crystal; space group; system; functional; result
PbSi2; P-6m2; -; PBEsol; density of states within about 0.4 eV of the Fermi level 0.207 states/eV per atom
RhIrO4; Cmmm; -; RPBE; density of states within about 0.4 eV of the Fermi level 0.518 states/eV per atom
FeCo3B2; Fmm2; copper incorporated on the iron sublattice, 1 of 6 replaced; PBE; "density of states within about 0.4 eV of the Fermi level 0.893 states/eV per atom; spin polarisation near the Fermi level -44.91 %; net spin moment of the cell 29.38 μB; largest spin moment on one atom 2.155 μB"
Ti3MoN2; Imm2; neutral boron at an interstitial site, -3% biaxial strain in the (001) plane ({001} in the parent tetragonal cell), 30-atom supercell; PBE; density of states within about 0.4 eV of the Fermi level 0.595 states/eV per atom